Simulation summary

Q: What does rev-vdW-DF2 give for Pb replacing Ga (PbGa) in trigonal ordered In0.75Ga0.25Se (space group P3m1) (1 in 4) (remark: doubtful: the moment doesn't fit the electron count, so bands are partly filled on this k-mesh)?
A: The net spin magnetisation per cell is 0.556 μ_B and the largest on-site spin moment is 0.074 μ_B.

Q: What does DFT-r2SCAN give for a neutral Sr-site vacancy (VSr) in tetragonal Sr2Ag4In3Al (space group P-4m2) (30-atom cell)?
A: The density of states N(E) averaged over approximately EF ± 0.4 eV is 0.462 states/eV per atom.

Q: What does DFT-PBEsol give for trigonal MoRhCo2 (space group P3m1) (remark: without LO-TO splitting)?
A: The highest phonon wavenumber at q = 0 (without LO–TO splitting) is 264 cm-1.

Task: estimate the mBEEF result for trigonal BaBi2O6 (space group P-31m) (remark: doubtful).
Answer: directionally averaged hole effective mass (harmonic mean) 4.943 m_0

Q: What does LAK give for the (001) surface plane of cubic thallium chloride (space group Fm-3m) (9.5 Å film)?
A: The ionization potential (IP) is 5.9 eV.

Q: What does HSEsol give for the (001) surface plane of orthorhombic VMo11 (space group Immm) (19.8 Å film)?
A: The calculated Eg is 0.0 eV.

Task: estimate the DFT-PBEsol result for a neutral Mn-on-Ge antisite (site 1 of 3) in La2Cu3MnGe4 (space group P-4m2) (30-atom cell).
Answer: density of states N(E) averaged over approximately EF ± 0.4 eV 0.486 states/eV per atom, spin polarisation of the electronic states near the Fermi level -10.30 %, net spin magnetisation per cell 15.02 μ_B and largest on-site spin moment 3.639 μ_B

Task: estimate the WC result for the (100) surface plane of tetragonal ordered Mg0.4Zn0.6Se (space group I-4m2) (4.1 Å film).
Answer: ionization potential (IP) 6.1 eV

Task: estimate the HSE06+D3 result for a sheet of Li2TeCl6 (space group P-31m) (2 layers).
Answer: ionization potential (IP) 7.8 eV

Q: What does DFT-HSE06 give for the (110) surface of Fe2PtPd (space group P4/mmm) (3.8 Å film) (remark: doubtful: it includes the strain energy of another functional's geometry)?
A: The γ_surf is 1.8 J m⁻².

Q: What does M05-2X give for a neutral C vacancy in HgC4N2H4Br2 (space group C2/m) (26-atom cell)?
A: The calculated largest energy gap near the Fermi level is 4.833 eV, the calculated electronic gap between occupied and empty levels is 4.833 eV and the largest on-site spin moment is 0.750 μ_B.

Task: estimate the DFT-PBEsol result for a neutral V vacancy in a sheet of VSe2 (36-atom cell) (remark: doubtful: the moment doesn't fit the electron count, so bands are partly filled on this k-mesh).
Answer: net spin magnetisation per cell 4.603 μ_B and largest on-site spin moment 0.587 μ_B